First-principles data

At the SCAN level, ordered In0.5Al0.5S [Cm, no. 8] shows a CBM effective mass of 0.27 m_0.

According to PBEsol, In3Ga2AlP6 [Pm] (+2.25% shear strain between [010] and [100]) has a CBM effective mass of 0.10 m_0.